DFT results

Zr2Co2Au (P4/mbm) by SG4 => N(E) within ~0.4 eV of E_F 0.957 states/eV per atom
hexagonal Hf3InN2 (P63/mmc), substitutional bismuth on the indium site, sublattice concentration 1/6 by MS-PBEl => N(E) within ~0.4 eV of E_F 0.333 states/eV per atom
Zr3IrRh2Zn3 (P31m), neutral N interstitial, 27-atom cell by optB88-vdW => N(E) within ~0.4 eV of E_F 0.666 states/eV per atom
Mg8AuAl2 (Immm), neutral H interstitial, 44-atom cell by DFT-r2SCAN => N(E) within ~0.4 eV of E_F 0.313 states/eV per atom
1T-hafnium ditelluride, substitutional zirconium on the hafnium site, sublattice concentration 1/9 by HSE06+D3(BJ) => N(E) within ~0.4 eV of E_F 0.176 states/eV per atom
Y3TiGa12 (P4/mmm) by HISS => N(E) within ~0.4 eV of E_F 0.342 states/eV per atom
orthorhombic TiMoSi (Pnma), neutral molybdenum-on-titanium antisite defect, supercell size: 24 atoms by DFT-r2SCAN => N(E) within ~0.4 eV of E_F 0.550 states/eV per atom
orthorhombic CuFe2S3 (Pnma), neutral hydrogen in an interstitial position, supercell size: 24 atoms by DFT-PBEsol (remark: doubtful: the cells may be in different spin or electronic states, so their differences needn't come from the stated change) => N(E) within ~0.4 eV of E_F 0.636 states/eV per atom
rhombohedral MgRh4Zn3 (R-3m) by DFT-r2SCAN => N(E) within ~0.4 eV of E_F 0.748 states/eV per atom
monoclinic TaW3S7Se (Pm), neutral selenium-on-tungsten antisite defect (next to 5 S and 1 Se), supercell size: 24 atoms by rVV10 => N(E) within ~0.4 eV of E_F 0.395 states/eV per atom
monoclinic Co6Cu (C2/m), substitutional gold on the cobalt site (next to 10 Co and 2 Cu), sublattice concentration 1/30 by DFT-HSE06 => N(E) within ~0.4 eV of E_F 0.282 states/eV per atom, DOS spin polarization near E_F -28.05 %, total spin moment m_s of the cell 55.8 μB, largest local spin magnetic moment μ_spin 2.153 μB
tetragonal MgPd4In3 (I4/mmm), neutral magnesium vacancy, supercell size: 32 atoms by HISS => N(E) within ~0.4 eV of E_F 0.283 states/eV per atom
L12 Ni3Ge (Pm-3m) by DFT-PBEsol => N(E) within ~0.4 eV of E_F 0.683 states/eV per atom
orthorhombic Ti4ZnN2 (Cmcm) by r2SCAN+D3(BJ) => N(E) within ~0.4 eV of E_F 0.425 states/eV per atom
W2SeTe3, sheet by DFT-HSE06 => N(E) within ~0.4 eV of E_F 0.124 states/eV per atom
Hf5Si3 (P63/mcm), Fe substituting for Si, 5.56% Fe by DFT-HSE06 => N(E) within ~0.4 eV of E_F 0.383 states/eV per atom, DOS spin polarization near E_F -0.50 %, total spin moment m_s of the cell 2.462 μB, largest local spin magnetic moment μ_spin 2.937 μB
orthorhombic Ta3NbW2Ru2 (Pmm2), neutral tantalum-on-ruthenium antisite defect, supercell size: 32 atoms by DFT-r2SCAN => N(E) within ~0.4 eV of E_F 0.487 states/eV per atom
monoclinic Co2AlSi (P21) by DFT-PBEsol => N(E) within ~0.4 eV of E_F 0.657 states/eV per atom, DOS spin polarization near E_F -25.06 %, largest local spin magnetic moment μ_spin 0.464 μB, mixing energy relative to CoSi and CoAl in the P213 structure -29.68 meV atom⁻¹
tetragonal Sr2Au4ZnGe3 (P-4m2), neutral gold vacancy (site 3 of 3), supercell size: 30 atoms by DFT (LDA) => N(E) within ~0.4 eV of E_F 0.397 states/eV per atom
orthorhombic Pt5Ag3 (Cmmm), neutral platinum vacancy (site 3 of 3), supercell size: 32 atoms by DFT-r2SCAN => N(E) within ~0.4 eV of E_F 0.760 states/eV per atom
Bi2Te3-type indium(III) telluride (R-3m), substitutional calcium on the indium site, sublattice concentration 1/14 by DFT-HSE06 (remark: doubtful: the cells may differ in a second way, such as a distortion that only some of them made, so their differences needn't come from the stated change) => N(E) within ~0.4 eV of E_F 0.318 states/eV per atom
monoclinic SrZnSn2 (P21/m) by vdW-DF2 => N(E) within ~0.4 eV of E_F 0.260 states/eV per atom
hexagonal TaMo3Se6Te2 (P-6m2) by DFT-HSE06 => N(E) within ~0.4 eV of E_F 0.237 states/eV per atom
trigonal RbLiHgF6 (P312), neutral interstitial mercury, supercell size: 27 atoms by DFT-PBEsol => N(E) within ~0.4 eV of E_F 0.437 states/eV per atom